Computed values

Formula & Space group & System & Theory & Result \\
\hline
skippenite (Bi$_{2}$Se$_{2}$Te) & R$\bar{3}$m, No. 166 & +1.2% shear strain between [1-100] and [11-20] & r2SCAN+rVV10 & total energy per atom referenced to zero strain 0.382 meV atom⁻¹; shear component of the stress tensor 0.331 GPa \\
TiAl3-type Pd3In & I4/mmm & +0.75% uniaxial strain along [110] & PET-OMat-S (machine-learned potential) & total energy per atom referenced to zero strain 0.248 meV atom⁻¹; stress along the uniaxial loading direction (positive for tension) 0.624 GPa \\